Simulation summary

Formula & Symmetry & Theory & Result \\
\hline
AuGe2In6 & No. 189 & r2SCAN & plasma frequency ω_p 5.94 eV; Fermi velocity v_F (rms) 9.06 ×10⁵ m/s; ρλ 13.6 ×10⁻¹⁶ Ω m²; smallest intraband plasma frequency 5.82 eV; maximum Drude plasma frequency 6.18 eV; ρλ product along the best axis 12.8 ×10⁻¹⁶ Ω m² \\
Au8Ga2Y & No. 12 & r2SCAN & L* 85; a* value 0.00; b* (CIELAB color) 4; C* 4 \\